Computed values

Crystal & Symmetry & Theory & ΔE$_f$ [eV/atom] \\
\hline
cesium metatitanate & Cmcm, orthorhombic & r2SCAN & -2.60 \\
C$_4$H$_4$IN$_3$ & Cmce, orthorhombic & r2SCAN+rVV10 & 0.00 \\